{"compound": "SrHf0.25Sn0.75O3/PbHfO3 heterostructure on SrHf0.25Sn0.75O3(001)", "method": "a dielectric-dependent hybrid with spin–orbit coupling", "remark": "this method failed a lab check: barrier for electrons", "conduction band offset Ec(second layer) − Ec(first layer) [eV]": -0.404}